First-principles data

r2SCAN run on TiTaGeC [P-6m2, hexagonal] finished: ε_2^inter(3 eV) = 15, ε_2^inter(5 eV) = 12
r2SCAN run on manganese arsenide (Mn5As) [Cmmm, orthorhombic] finished: maximum ρλ over the transport axes = 31.5 ×10⁻¹⁶ Ω m², transport spin polarization = -6 %
HSE06 run on ferrous niobate [P4_2/mnm, tetragonal] finished: size of the largest magnetic moment inside any iron atomic sphere = 3.50 μ_B [lab value: FeNb2O6 (Pbcn): ordered moment = 3.87 μB (for Fe, 4.2 K)]
r²SCAN+rVV10 run on CdAsSe2Cl [C2/m, monoclinic] finished: Cl quadrupolar coupling magnitude = 15.1 MHz, highest pure quadrupole resonance frequency of chlorine = 7.81 MHz
r2SCAN run on yttrium nickel nitride (Y6Ni2N) [P2_1/c, monoclinic] finished: distance between the nearest yttrium and nitrogen atoms = 2.40 Å, distance between the nearest yttrium and nickel atoms = 2.72 Å
r2SCAN run on intermetallic Sr3Cu2In4 [C2/m, monoclinic] finished: unscreened plasma energy of the conduction electrons = 3.27 eV, minimum unscreened ħω_p over polarizations = 2.33 eV, energy of the lowest-lying plasmon = 10.86 eV, localized surface plasmon resonance quality factor −ε_1/ε_2 at 633 nm = 0.63, total solar absorptance of an opaque surface = 41 %, visible transmittance T_vis at a film thickness of 10 nm = 34 %
r2SCAN run on lutetium cobalt germanide (Lu5Co4Ge10) [P4/mbm, tetragonal] finished: occupation n_5d per Lu atom = 2.3, centre of gravity of the occupied Lu 5d states with respect to the Fermi energy = -3.27 eV, occupation n_4f per Lu atom = 14, centre of gravity of the occupied Lu 4f states with respect to the Fermi energy = -4.94 eV, occupation n_3d per Co atom = 8.0, centre of gravity of the occupied Co 3d states with respect to the Fermi energy = -1.81 eV
r²SCAN+rVV10 run on NaAgReCl6 [P-31c] finished: mean Bader basin volume V_Bader of Na = 8.6 Å³, mean Bader basin volume V_Bader of Ag = 19.6 Å³, mean Bader basin volume V_Bader of Re = 13.5 Å³, mean Bader basin volume V_Bader of Cl = 28.1 Å³
r²SCAN+U run on cesium cobalt fluoride (CsCoF6) [C2/m, monoclinic] finished: average net Bader charge per Cs atom = 0.97 e, average net Bader charge per Co atom = 2.13 e, average net Bader charge per F atom = -0.52 e
r2SCAN run on potassium magnesium plutonium sulfide (K2MgPuS4) [P2/m, monoclinic] finished: m_e* (DOS) = 3.3 m₀, N_C (300 K) = 1.5e+20 per cm³, CB1–CB2 separation within the CBM spin channel = 0.04 eV, absolute energy difference between the majority- and minority-spin conduction band edges = 1.37 eV, hole effective mass = 1.1 m₀, effective hole mass for density of states calculations = 1.7 m₀
r²SCAN+U run on lithium manganese vanadium oxide (LiMnVO4) [Cmcm, orthorhombic] finished: antiferromagnetic transition temperature = 25 K, molecular-field ordering temperature = 48 K, paramagnetic Curie–Weiss temperature = -30 K, energy width of the spin-wave spectrum = 5.1 meV, maximum spin wave speed c_max = 2.0 km s⁻¹, lowest magnon propagation speed = 0.81 km s⁻¹
r²SCAN+rVV10 run on C13H14O3S [P-1] finished: mean Bader basin volume V_Bader of C = 9.3 Å³, mean Bader basin volume V_Bader of H = 6.4 Å³, mean Bader basin volume V_Bader of O = 16.4 Å³, mean Bader basin volume V_Bader of S = 26.5 Å³
r2SCAN run on BiAsO4 [Pmn21] finished: density = 6.60 g/cm³ [lab value: BiAsO4 (phase not stated): density = 7.14 g/cm³]
r²SCAN+rVV10 run on gold oxide (AuO) [C2/m, monoclinic] finished: E_above_hull = 63 meV/atom, cohesive energy per atom = 3.41 eV/atom, density = 11.86 g/cm³, formation energy with SOC = -0.094 eV/atom
r²SCAN+U+rVV10 run on Pb2MnInBr8 [P2/m] finished: D(E_F) with spin-orbit interaction = 0.17 per eV per atom
r²SCAN + SOC run on sodium calcium palladium oxide (Na2CaPd2O6) [C2/m, monoclinic] finished: valence-band spin splitting = 0.00 meV, spin-splitting parameter α of the valence band = 0.00 eV Å, spin-orbit-induced spin splitting in the conduction band = 0.00 meV, spin-splitting coefficient α for conduction electrons = 0.00 eV Å